Q: What does r2SCAN shifted to the HSE06 gap + spin-orbit coupling give for monoclinic Rb₂YBiTe₄ [P2/m, monoclinic]?
A: The long-wavelength index of refraction is 2.95, the optical dielectric constant is 8.68, the 589 nm refractive index is 3.75, the static electronic birefringence is 0.388, the optical birefringence at 589 nm is 0.978 and the optical absorption edge at 1 μm⁻¹ (direct transitions only) is 1.58 eV.

Q: What does r2SCAN+rVV10 give for rhombohedral Cs₃KCdCl₆ [R3̄c, rhombohedral]?
A: The formation enthalpy is -2.13 eV per atom.

Q: What does r2SCAN give for orthorhombic Mn₅Al [Cmmm, orthorhombic]?
A: The optical reflectivity R at 450 nm is 49 %, the optical reflectivity R at 550 nm is 51 %, the optical reflectivity R at 633 nm is 54 % and the optical reflectivity R at 650 nm is 54 %.

Task: estimate the r2SCAN result for rhombohedral Ca₃MgPt₈ [R3m, rhombohedral].
Answer: 11 component of the elastic stiffness tensor in Voigt notation 246 GPa, 12 component of the elastic stiffness tensor in Voigt notation 112 GPa, 13 component of the elastic stiffness tensor in Voigt notation 101 GPa, 33 component of the elastic stiffness tensor in Voigt notation 261 GPa, 44 component of the elastic stiffness tensor in Voigt notation 56.9 GPa and 14 component of the elastic stiffness tensor in Voigt notation -12.7 GPa

Q: What does r2SCAN+U give for MgGaVO4 [P41]?
A: The formation enthalpy is -2.57 eV per atom.

Task: estimate the r2SCAN+rVV10 result for tetragonal In₂GeTe₄ [I4̄2m, tetragonal].
Answer: Ge quadrupolar coupling magnitude 2.29 MHz, max. NQR freq. (Ge) 0.382 MHz, electric field gradient Vzz at Te -22.3 ×10²¹ V/m² and EFG asymmetry parameter η at the Te site 0.51

Task: estimate the r2SCAN+U result for Ba2NpO5 [C2/c].
Answer: Ba 5p PDOS per atom integrated over occupied states 5.9, occupied Ba 5p band center relative to the valence band maximum -10.52 eV, Np 6d PDOS per atom integrated over occupied states 1.7, occupied Np 6d band center relative to the valence band maximum -2.79 eV, Np 5f PDOS per atom integrated over occupied states 3.6 and occupied Np 5f band center relative to the valence band maximum -1.12 eV

Task: estimate the r2SCAN result for Ag3HfF7 [Cm].
Answer: hydrostatic pressure coefficient of the energy gap -57.6 meV/GPa, calculated slope of Eg versus the natural logarithm of volume 2.29 eV, calculated slope of the minimum direct gap vs. ln(V/V0) 1.36 eV and modulus of hydrostatic compression 39.7 GPa

Q: What does r2SCAN shifted to the HSE06 gap give for cubic NaCaFeH₆ [F4̄3m, cubic]?
A: The long-wavelength index of refraction is 1.83, the optical dielectric constant is 3.36, the 589 nm refractive index is 1.87, the Abbe number (νd) is 33, the optical absorption edge at 1 μm⁻¹ (direct transitions only) is 4.29 eV and the calculated absorption edge offset above Eg is 1.00 eV.

Task: estimate the r2SCAN+rVV10 result for rhombohedral Sb₂Te₂S [R3̄m, rhombohedral].
Answer: 11 component of the elastic stiffness tensor in Voigt notation 86.4 GPa, 12 component of the elastic stiffness tensor in Voigt notation 21.3 GPa, 13 component of the elastic stiffness tensor in Voigt notation 16.9 GPa, 33 component of the elastic stiffness tensor in Voigt notation 33.0 GPa, 44 component of the elastic stiffness tensor in Voigt notation 15.0 GPa and 14 component of the elastic stiffness tensor in Voigt notation -7.6 GPa

Q: What does r2SCAN give for rhombohedral LaScCu₂ [R3̄m, rhombohedral]?
A: The Sc quadrupolar coupling magnitude is 42.4 MHz, the max. NQR freq. (Sc) is 9.09 MHz, the electric field gradient Vzz at Cu is 3.77 ×10²¹ V/m², the EFG asymmetry parameter η at the Cu site is 0.00, the Cu quadrupolar coupling magnitude is 20.0 MHz and the max. NQR freq. (Cu) is 10.0 MHz.

Q: What does r2SCAN give for PtAuIn [Pmc21]?
A: The bandwidth of hyperbolic dispersion is 0.14 eV and the mean imaginary dielectric constant ε₂ due to interband transitions at wavelengths of 800 to 2500 nm is 13.

Q: What does r2SCAN give for cubic VCoRuZn [F4̄3m, cubic]?
A: The ωp is 1.89 eV, the rms band velocity at the Fermi level is 3.25 ×10⁵ m/s and the resistivity–mean free path product (ρλ) is 47.1 ×10⁻¹⁶ Ω m².

Task: estimate the r2SCAN result for NaMgP [P4/nmm].
Answer: atomic volume 21.3 A^3/atom

Q: What does r2SCAN+rVV10 give for Ce(HPO3)2 [P-3m1]?
A: The hole effective mass in the ab plane is 1.9 m₀ and the c-axis hole mass mh,c is 5.6 m₀.

Task: estimate the r2SCAN result for tetragonal Ba₂YB₁₈ [P4/mmm, tetragonal].
Answer: volume-specific absorption cross-section σ_abs/V of a small sphere in H₂O (400–700 nm) 4.3 μm²/μm³ and volume-specific absorption cross-section σ_abs/V of a small sphere in H₂O (700–1350 nm) 15 μm²/μm³

Q: What does r2SCAN give for monoclinic KLaRhO₃ [C2/m, monoclinic]?
A: The energy above the ground-state hull is 50 meV/atom, the cohesive energy per atom is 5.30 eV per atom and the crystallographic density Dx is 5.70 g/cm³.

Task: estimate the r2SCAN result for orthorhombic Y₃PdZn₃ [Imm2, orthorhombic].
Answer: 11 component of the elastic stiffness tensor in Voigt notation 77.8 GPa, 12 component of the elastic stiffness tensor in Voigt notation 52.3 GPa, 13 component of the elastic stiffness tensor in Voigt notation 57.2 GPa, 22 component of the elastic stiffness tensor in Voigt notation 111 GPa, 23 component of the elastic stiffness tensor in Voigt notation 61.2 GPa and 33 component of the elastic stiffness tensor in Voigt notation 113 GPa

Task: estimate the r2SCAN result for tetragonal MnPd₁₄Au [P4/mmm, tetragonal].
Answer: bulk modulus B0 177 GPa

Q: What does r2SCAN give for TaRhIrPd [Pmmm]?
A: The volume-specific absorption cross-section σ_abs/V of a small sphere in H₂O (400–700 nm) is 6.4 μm²/μm³ and the volume-specific absorption cross-section σ_abs/V of a small sphere in H₂O (700–1350 nm) is 3.2 μm²/μm³.

Q: What does r2SCAN+rVV10 give for hexagonal NpHCl₂ [P6₃/mmc, hexagonal]?
A: The conduction-band effective mass is 8.80 m₀.

Q: What does r2SCAN+rVV10 give for monoclinic C₈H₁₀N₁₆O₅ [C2/c, monoclinic]?
A: The a-axis hole effective mass is 5.1 m₀ and the hole effective mass along [010] is 19 m₀.

Q: What does r2SCAN give for cubic AgSe₂ [Pa3̄, cubic]?
A: The optical reflectivity R at 450 nm is 26 %, the optical reflectivity R at 550 nm is 21 %, the optical reflectivity R at 633 nm is 13 % and the optical reflectivity R at 650 nm is 11 %.

Task: estimate the r2SCAN result for tetragonal Li₈N₂Se [I4₁md, tetragonal].
Answer: electron DOS effective mass 0.36 m₀, Nc at 300 K 5.4e+18 cm⁻³, splitting between the lowest and second-lowest conduction bands 1.21 eV, effective mass (holes) 6.1 m₀, hole DOS mass mdh 19 m₀ and Nv at 300 K 2e+21 cm⁻³